Calculated properties

At the ωB97M-V//ωB97X-D3(BJ) level, gaseous BEtCl (name: chloro(ethyl)boron) shows a B 2p weight in the hole orbital created by vertical ionization of 49 %, a B 2s weight in the hole orbital created by vertical ionization of 19 %, a Cl 3p weight in the hole orbital created by vertical ionization of 14 %, a C 2p weight in the hole orbital created by vertical ionization of 7 %, a hole-orbital weight outside the occupied free-atom shells (vertical ionization) of 8 % and an rms radius of the hole orbital for vertical ionization of 1.6 Å.
At the ωB97M-V//ωB97X-D3(BJ) level, gaseous BMe(OH) (name: hydroxo(methyl)boron) shows a B 2p weight in the hole orbital created by vertical ionization of 46 %, a B 2s weight in the hole orbital created by vertical ionization of 24 %, an O 2p weight in the hole orbital created by vertical ionization of 9 %, a H 1s weight in the hole orbital created by vertical ionization of 6 %, a hole-orbital weight outside the occupied free-atom shells (vertical ionization) of 9 % and an rms radius of the hole orbital for vertical ionization of 1.5 Å.